formula  symmetry  case  measured  functional  remark  VBM depth below vacuum [eV]
zinc-blende aluminum antimonide(110) surface  -  6.6 Å thick film  ionisation energy = 5.15 eV (single crystal, (110) face, photoelectric threshold)  r²SCAN  -  5.16
Al1 As1 Ga1 P1(010) surface  Cm  5.9 Å thick film  -  GGA-PBEsol  -  5.37
Bi2Sb2S3Te3  Cm  sheet, 1 layer  -  PBE+D3(BJ)  -  5.22
Ge2 Sb2 Se5  P-3m1  freestanding sheet, 1-layer-thick film  -  r²SCAN  -  5.28
As2 Ga1 In2 Sb1(010) surface  Cm  6.4 Å thick film  -  GGA-PBEsol  -  4.79
Cd1 O3 Zn2(010) surface  Imm2  20.0 Å thick film  -  HSE06@PBE  -  7.47
In1 Sb1 Te3  -  freestanding sheet  -  rSCAN  doubtful  5.44
cadmium iodide  R3m  freestanding sheet, 1-layer-thick film  -  r2SCAN+rVV10  -  6.61
Cd3 S1 Se1 Te1(010) surface  Cm  4.3 Å thick film  -  AM05  -  5.71
orthorhombic perovskite strontium zirconate(001) surface  Pnma  11.7 Å thick film  -  RPBE  -  5.31
As1 Ga2 N1(11-20) surface  P3m1  7.1 Å thick film  -  r²SCAN  -  5.14
PtSiSe2TeS  Cm  sheet, 2 layers  -  GGA-PBE  doubtful  5.66
CdSb-type zinc monoantimonide(001) surface  -  8.1 Å thick film  -  HSE06@PBE  -  4.97
indium monotelluride  P63/mmc  freestanding sheet, layer count 3  -  HSE06  -  5.31
Pd1 S1 Se1(100) surface  Pca21  11.5 Å thick film  -  HSE06  -  5.16
Br1 Cl1 In2 O2  Pmm2  freestanding sheet, 1-layer-thick film  -  HSE06@PBE  doubtful  8.19